Within RPBE, the (011) surface of RhSi [Pnma] is found to have a RPBE E_ad(COOH) of -0.75 eV, an E_ads(COOH) − E_ads(HCOO) (RPBE) of 0.61 eV and a RPBE E_ad(HCOO) of -1.35 eV.

Within RPBE, the (110) surface of Pt3Si [C2/m] is found to have a RPBE E_ad(COOH) of -0.81 eV, an E_ads(COOH) − E_ads(HCOO) (RPBE) of -0.08 eV and a RPBE E_ad(HCOO) of -0.74 eV.